DFT results

With DFT (PBEsol), we obtain for a beryllium-on-indium substitution in cubic InP (F-43m, cubic) (charge -1) a d(Be–P) for the 4 closest P atoms of 2.25 Å and a Be–P stretching force constant for the 4 nearest P neighbors of 3.1 eV/Å².